Simulation summary

With MACE-MPA-0 (machine-learned potential), we obtain for a neutral Ni-on-Co antisite in HfCoNiSi2 (I-4m2) (25-atom cell, from the pure elements) a ΔE<sub>f</sub> of -0.11 eV.
With PBE+D3(BJ), we obtain for a neutral sulfur antisite on the tellurium site (STe) (site 3 of 3) in Ga<sub>4</sub>Te<sub>3</sub>S (P3m1) (in-plane strain: -2% biaxial, plane: (0001), cell size: 32 atoms, μ<sub>i</sub> = μ<sub>i</sub>(pure element)) a ΔE<sub>f</sub> of -0.91 eV.